DFT results

Compound & Space group & Functional & V/N [Å³/atom] \\
\hline
La2CoNiN & P4/mmm & r²SCAN & 19 \\
Zr2PbC MAX phase & - & r²SCAN & 19 \\